First-principles data

| crystal | space group | case | theory | remark | result |
|---|---|---|---|---|---|
| CuPt-ordered In2PAs | R3m | -1% uniaxial strain along [0001] | DFT (PBEsol) | without LO-TO splitting | highest-frequency Γ mode without LO–TO splitting 304 cm⁻¹ |
| rhombohedral YLuSe₂F₂ | R3̄m, rhombohedral | (0001) plane strained biaxially by -0.8% | HSE06@PBE | - | calculated direct band gap 3.721 eV |